Within HSE06, Se on O's site in β-Ga2O3 (C2/m) (on the O site with 4 Ga neighbours at a mean 2.01 Å, net spin 0 μB at charge +4 and 1 μB at charge +3, in a metastable form at charge +3) (remark: it has rearranged away from the named sites; one charge is never the lowest (negative U); an unsure charge correction; the host also self-traps holes; such energies were too low in their lab check) is found to have a classical (Franck-Condon) emission energy for radiative hole capture at charge +3 of 0.25 eV.
The complex formed by aluminum incorporated on the hafnium sublattice and a vacant oxygen site (Al_Hf–Va_O) in monoclinic hafnia (P2_1/c, #14) (on O bonded to 3 Hf at 2.08 Å on average, magnetization 0 μB per cell at charge +1 and 1 μB per cell at charge 0) was studied in HSE06 (remark: such energies were too low in their lab check), where its photon energy of vertical emission on electron capture at charge +1, if radiative equals 0.29 eV and its vertical defect-to-conduction-band transition energy, initial charge 0 equals 2.62 eV.
Within DD-r²SCAN, N on O's site in anatase TiO2 (I41/amd) (net spin 1 μB at charge +6 and 0 μB at charge +5, in a metastable form at charge +5) (remark: it has rearranged away from the named sites; one charge is never the lowest (negative U); an unsure charge correction; such values missed their lab check) is found to have a photon energy of vertical emission on electron capture at charge +6, if radiative of 0.28 eV and a vertical defect-to-conduction-band transition energy, initial charge +5 of 3.80 eV.